DFT results

r2SCAN meta-GGA run on BaRuO₄Br (C2/m, monoclinic) finished: electron mass (along b) = 10 m_e
r2SCAN+U+rVV10 run on RbFeInCl6 (C2) finished: electron mass (at 5° from a) = 5.3 m_e, electron mass (along b) = 9.0 m_e, electron mass (at 5° from the normal to the ab plane) = 18 m_e